Computed values

Within r2SCAN meta-GGA, an O atom (bonded to 1 Ga and 2 Zn at 1.78 to 1.93 Å) in a-InGaZnO4 obtained at a quenching rate of 270 K ps⁻¹ (defect-free, melt-quenched sample 1) (remark: such values missed their lab check; a learned potential made the glass) is found to have a ¹⁷O QCC (C_Q) of 5.30 MHz and an electric field gradient asymmetry parameter of 0.66.